r²SCAN+rVV10 run on a 4-atom Sn cluster on monolayer h-BN, lowest heaped or upright form finished: shortest Sn-Sn bond length in the cluster = 2.82 Å, distance to the nearest surface B atom = 3.69 Å, net Bader charge of the cluster = 0.05 e, cluster net spin magnetic moment from Hirshfeld analysis = 0.0 μB, binding energy of the cluster to the surface, relative to the free cluster in the same frozen geometry (positive if bound) = 0.36 eV